Calculated properties

CuSnF6 (space group P-1)
functional: N12-SX
magnetic moment per atom: 0.12 μB/atom

RbVI3 (space group P6_3/mmc), cell parameters taken from CsVI3
functional: PBEsol+SOC
magnetic moment per atom: 0.60 μB/atom